Tm3Ni6Al2 (Im-3m): calculated and measured properties

Lattice constant a
- calculated, DFT-PBE: 8.83 Å
- measured: 8.86 Å (Ce3Ni6Si2 type)